Task: estimate the one-shot HSE06 on r2SCAN+rVV10 orbitals and geometries result for a substrate-free Hf$_{0.5}$Zr$_{0.5}$O$_{2}$ film with a thickness of 8 cation layers, cut parallel to the (011) plane of the polar Pca21 crystal (polar axis c, Hf and Zr in alternate planes, with 2 × (F⁻ added on the positive face and O replaced by F on the negative face) per 37 Å² cell) (remark: not checked against measurements; it may have no barrier to the lower form; only metastable; the k-mesh can miss a band edge).
Answer: ionisation energy (polarization's positive face) 6.87 eV, ionisation energy (polarization's negative face) 6.65 eV, electron affinity (polarization's positive face) 1.69 eV, electron affinity (polarization's negative face) 1.46 eV and computed band gap (counting any surface states) 5.19 eV

Q: What does one-shot HSE06 on r2SCAN+rVV10 orbitals and geometries give for a substrate-free HfO$_{2}$ film with a thickness of 10 cation layers, cut parallel to the (111) plane of the polar Pca21 crystal (polar axis c, with 1 × (OH⁻ added on the positive face and H⁺ added on the negative face) per 45 Å² cell) (remark: this method missed its lab check; sensitive to the arrangement of H; the k-mesh can miss a band edge)?
A: The ionisation energy (from the bulk band edge, polarization's positive face) is 7.95 eV and the ionisation energy (from the bulk band edge, polarization's negative face) is 7.10 eV.